Simulation summary

At the r²SCAN+rVV10 level, HfO2 in the tetragonal P42/nmc structure with Sr replacing 3.12% of the cations, charge-balanced by vacancies on 1.56% of the O sites (clamped to the polar phase's (111) plane at +1% biaxial strain, in its own lowest orientation, one quasi-random Hf31SrO63 cell) (remark: the tetragonal cell is distorted, and is tetragonal only on average) shows a mean Born effective charge of Sr of 2.61 e, a mean Born effective charge of Hf of 5.18 e and a mean Born effective charge of O of -2.59 e.
At the r²SCAN+rVV10 level, the polar Pca2₁ phase of ZrO2 with 6.25 cat.% Sr and compensating vacancies on 3.12% of O sites ((001) film at -2% biaxial strain, one quasi-random Zr30Sr2O62 cell) shows a mean Born effective charge of Sr of 2.66 e, a mean Born effective charge of Zr of 5.32 e and a mean Born effective charge of O of -2.66 e.
According to r²SCAN+rVV10, monoclinic (P21/c) Hf0.5Zr0.5O2 with Sr on 3.12% of the cation sites and compensating vacancies on 1.56% of the O sites (clamped to the polar phase's (111) plane at 0% biaxial strain, in its own lowest orientation, one quasi-random Zr16Hf15SrO63 cell) (remark: the monoclinic phase is strongly distorted) has a mean Born effective charge of Sr of 2.66 e, a mean Born effective charge of Hf of 5.21 e, a mean Born effective charge of Zr of 5.28 e and a mean Born effective charge of O of -2.62 e.
At the r²SCAN+rVV10 level, baddeleyite-type HfO2 (P21/c) containing compensating V_O on 3.12% of the O sublattice and 6.25% Sr (cation basis) that fills in turn neighboring cation planes whose normal is the polar phase's b axis (stress-free, Hf30Sr2O62 cell) shows a mean Born effective charge of Sr of 2.61 e, a mean Born effective charge of Hf of 5.07 e and a mean Born effective charge of O of -2.54 e.